Computed values

* Pd1 Sn1 Te1 (#29): r2SCAN interband contribution to ε2 at 0.5 eV 14, interband contribution to ε2 at 0.75 eV 25, interband contribution to ε2 at 1 eV 29, interband contribution to ε2 at 1.25 eV 30, interband contribution to ε2 at 1.5 eV 34, interband contribution to ε2 at 2 eV 32
* Cs2 H6 Ir1 Li1 (#164): r2SCAN + SOC Eg (r2SCAN+SOC) 3.20 eV
* Pd13 Pt2 (#2): r2SCAN ΔHf -0.01 eV atom⁻¹
* Br6 Cs2 Fe1 Hg1 (#139): r2SCAN+U+rVV10 magnetization M 0.40 Bohr magnetons per atom
* H1 Pb1 S1 (#14): r2SCAN+rVV10 centre of gravity of the occupied S 3p states with respect to the top of the valence band -1.94 eV
* In9 Mg11 Rh4 (#65): r2SCAN dNN(Mg–Rh) 2.68 Å, dNN(Rh–In) 2.85 Å, dNN(Mg–In) 2.93 Å
* Sr2GeO4 (P21/c): r2SCAN shifted to the HSE06 gap refractive index at 7° from [001] at a wavelength of 589 nm 1.77, index of refraction at 589 nm approximately perpendicular to the bc-plane 1.79, index of refraction along b at a wavelength of 589 nm 1.80
* As1 Ga3 Se3 (#8): r2SCAN+rVV10 elastic stiffness C46 5.5 GPa
* MnCu12Ga3 (P4/mmm): r2SCAN magnetization M 0.00 Bohr magnetons per atom
* Ga8 In1 Zn6 (#148): r2SCAN interband contribution to ε2 at 3 eV 9.4, interband contribution to ε2 at 5 eV 1.9
* O8 P2 Sr3 (#14): r2SCAN energy above hull (E_hull) 99 meV per atom, cohesion energy 5.75 eV atom⁻¹, density ρ 3.30 g cm⁻³ [lab value: O8 P2 Sr3 (trigonal, R-3m): density = 4.53 g/cm³]
* LaBeH5 (Imm2): r2SCAN real dielectric function ε1(633 nm) 7.4, imaginary permittivity ε″ at 633 nm 1.9